DFT results

According to PBEsol (partly with r2SCAN force constants) + T-matrix and Boltzmann transport, a vanadium dopant on a C site in 3C-carborundum (charge +3, V relaxed off the site, like an interstitial beside a vacancy, no free-carrier scattering, 1e20 defects/cm³, 300 K, relaxation-time approximation) (remark: the same calculation in r2SCAN missed its lab check on dopants that give free carriers; the defect's scattering is probably a little low; may not be converged in the phonon mesh) has a phonon frequency (below which 50% of the heat is carried) of 1.8 THz and a phonon mean free path (below which 50% of the heat is carried) of 3100 nm.

At the PBEsol (partly with r2SCAN force constants) + T-matrix and Boltzmann transport level, a Sc dopant on a Zn site in B4 zinc monoxide (charge +1, no free-carrier scattering, 1e20 defects/cm³, 300 K, relaxation-time approximation) (remark: the same calculation in r2SCAN missed its lab check on dopants that give free carriers; the defect's scattering is probably a little low) shows a phonon frequency (below which 50% of the heat is carried) of 2.0 THz and a phonon mean free path (below which 50% of the heat is carried) of 130 nm.

At the HSE06 (partly with r2SCAN force constants) + T-matrix and Boltzmann transport level, a C dopant on an O site in rock-salt magnesium monoxide (charge -2, no free-carrier scattering, 1e20 defects/cm³, 300 K, relaxation-time approximation) (remark: the same calculation in r2SCAN missed its lab check on dopants that give free carriers; the defect's scattering is probably a little low) shows a phonon frequency (below which 50% of the heat is carried) of 5.6 THz and a phonon mean free path (below which 50% of the heat is carried) of 45 nm.

At the PBEsol (partly with r2SCAN force constants) + T-matrix and Boltzmann transport level, a Sb dopant on a B site in cubic boron monophosphide (neutral, 1e20 defects/cm³, 300 K, relaxation-time approximation) (remark: the same calculation in r2SCAN missed its lab check; rough, as its electronic state depends on the k-points) shows a phonon frequency (below which 50% of the heat is carried) of 5.5 THz and a phonon mean free path (below which 50% of the heat is carried) of 110 nm.

According to r2SCAN + T-matrix and Boltzmann transport, a C dopant on a Ga site in zinc-blende gallium monophosphide (charge -1, C relaxed off the site, no free-carrier scattering, 1e20 defects/cm³, 300 K, relaxation-time approximation) (remark: this method missed its lab check on dopants that give free carriers; the defect's scattering is probably a little low) has a phonon frequency (below which 50% of the heat is carried) of 1.5 THz and a phonon mean free path (below which 50% of the heat is carried) of 540 nm.

According to HSE06 (partly with r2SCAN force constants) + T-matrix and Boltzmann transport, a Mg dopant on a Hf site in monoclinic hafnium(IV) oxide (charge -2, no free-carrier scattering, 1e20 defects/cm³, 300 K, relaxation-time approximation) (remark: the same calculation in r2SCAN missed its lab check on dopants that give free carriers; the defect's scattering is probably a little low; the host's anharmonic force constants fit less well than usual) has a phonon frequency (below which 50% of the heat is carried) of 2.2 THz and a phonon mean free path (below which 50% of the heat is carried) of 38 nm.

At the PBEsol (partly with r2SCAN force constants) + T-matrix and Boltzmann transport level, Bi on Al's site in wurtzite AlN (P63mc) (charge +2, no free-carrier scattering, 1e20 defects/cm³, 300 K, relaxation-time approximation) (remark: the same calculation in r2SCAN missed its lab check on dopants that give free carriers; the defect's scattering is probably a little low; from a small supercell, whose images affect the defect strongly) shows a phonon frequency (below which 50% of the heat is carried) of 6.7 THz and a phonon mean free path (below which 50% of the heat is carried) of 48 nm.

At the HSE06 (partly with r2SCAN force constants) + T-matrix and Boltzmann transport level, an As dopant on a Ga site in corundum-type gallium sesquioxide (charge +2, no free-carrier scattering, 1e20 defects/cm³, 300 K, relaxation-time approximation) (remark: the same calculation in r2SCAN missed its lab check on dopants that give free carriers; the defect's scattering is probably a little low) shows a phonon frequency (below which 50% of the heat is carried) of 2.5 THz and a phonon mean free path (below which 50% of the heat is carried) of 60 nm.

At the HSE06 (partly with r2SCAN force constants) + T-matrix and Boltzmann transport level, a C dopant on an Al site in B3 aluminium arsenide (charge -1, no free-carrier scattering, 1e20 defects/cm³, 300 K, relaxation-time approximation) (remark: the same calculation in r2SCAN missed its lab check on dopants that give free carriers; the defect's scattering is probably a little low; from a small supercell, whose images affect the defect strongly; the force constants are rough) shows a phonon frequency (below which 50% of the heat is carried) of 1.9 THz and a phonon mean free path (below which 50% of the heat is carried) of 150 nm.

According to HSE06 (partly with r2SCAN force constants) + T-matrix and Boltzmann transport, interstitial Al in wurtzite gallium mononitride (P6₃mc) (charge +3, no free-carrier scattering, 1e20 defects/cm³, 300 K, relaxation-time approximation) (remark: the same calculation in r2SCAN missed its lab check on dopants that give free carriers; the defect's scattering is probably a little low) has a phonon frequency (below which 50% of the heat is carried) of 1.4 THz and a phonon mean free path (below which 50% of the heat is carried) of 1300 nm.

According to r2SCAN + T-matrix and Boltzmann transport, Ge on Al's site in zinc-blende AlP (F-43m) (charge +1, no free-carrier scattering, 1e20 defects/cm³, 300 K, relaxation-time approximation) (remark: this method missed its lab check on dopants that give free carriers; the defect's scattering is probably a little low) has a phonon frequency (below which 50% of the heat is carried) of 2.6 THz and a phonon mean free path (below which 50% of the heat is carried) of 160 nm.

At the HSE06 (partly with r2SCAN force constants) + T-matrix and Boltzmann transport level, interstitial N in zinc-blende gallium monoarsenide (charge -1, no free-carrier scattering, 1e20 defects/cm³, 300 K, relaxation-time approximation) (remark: the same calculation in r2SCAN missed its lab check on dopants that give free carriers; the defect's scattering is probably a little low; from a small supercell, whose images affect the defect strongly; rough, as an atom is too loosely held to be harmonic) shows a phonon frequency (below which 50% of the heat is carried) of 2.2 THz and a phonon mean free path (below which 50% of the heat is carried) of 76 nm.

According to HSE06 (partly with r2SCAN force constants) + T-matrix and Boltzmann transport, interstitial Al in cubic boron monoarsenide (F4̄3m) (charge +1, no free-carrier scattering, 1e20 defects/cm³, 300 K, relaxation-time approximation) (remark: the same calculation in r2SCAN missed its lab check on dopants that give free carriers; rough, as its electronic state depends on the k-points; the force constants are rough) has a phonon frequency (below which 50% of the heat is carried) of 1.9 THz and a phonon mean free path (below which 50% of the heat is carried) of 950 nm.

According to r2SCAN + T-matrix and Boltzmann transport, interstitial O in AlSb (F-43m) (charge -2, no free-carrier scattering, 1e20 defects/cm³, 300 K, relaxation-time approximation) (remark: this method missed its lab check on dopants that give free carriers; the defect's scattering is probably a little low) has a phonon frequency (below which 50% of the heat is carried) of 0.92 THz and a phonon mean free path (below which 50% of the heat is carried) of 550 nm.

According to r2SCAN + T-matrix and Boltzmann transport, a N dopant on an O site in α-aluminum(III) oxide (neutral, 1 unpaired electron, 1e20 defects/cm³, 300 K, relaxation-time approximation) (remark: this method missed its lab check; leaves out scattering by the defect's spin or reorientation) has a phonon frequency (below which 50% of the heat is carried) of 5.0 THz and a phonon mean free path (below which 50% of the heat is carried) of 54 nm.

At the PBEsol (partly with r2SCAN force constants) + T-matrix and Boltzmann transport level, Au on Zn's site in ZnInGaO4 (R3m) (ordered model, charge +1, no free-carrier scattering, 1e20 defects/cm³, 300 K, relaxation-time approximation) (remark: the same calculation in r2SCAN missed its lab check on dopants that give free carriers; the defect's scattering is probably a little low; the real, disordered material conducts heat much less well) shows a phonon frequency (below which 50% of the heat is carried) of 1.2 THz and a phonon mean free path (below which 50% of the heat is carried) of 250 nm.